DFT results

rev-vdW-DF2 gives the (001) surface of rock-salt PbTe (space group Fm-3m) (12.9 Å film) an IP of 4.73 eV. In experiments on PbTe (Fm-3m), the ionisation energy is 5 eV (photoemission threshold).
PBE+D3(BJ) gives an ultrathin sheet of monoclinic ZrHf3Se8 (space group C2/m) (1 ML) an IP of 5.47 eV.